At the r²SCAN+rVV10 level, a surface Co atom (bonded to 9 Co, and to 2 C and Ru of the adsorbate; 0.3 Å above the adsorbate-free surface's top heavy atom) beside intact adsorbed RuCp2 on adsorbate-free Co(0001) (surface concentration Γ = 1.19 nm⁻²) (remark: partly dissociated, with a bond stretched by over 18%; at best metastable, as a reacted form is lower) shows a Co-Co bond length (min) of 2.44 Å, a d_max(Co–Co) of 2.62 Å, a shortest Co(surface)–C(adsorbate) bond length of 2.21 Å, a length of the longest cobalt–carbon bond to the adsorbed species of 2.33 Å and a Co(surface)-Ru(adsorbate) bond distance of 2.50 Å.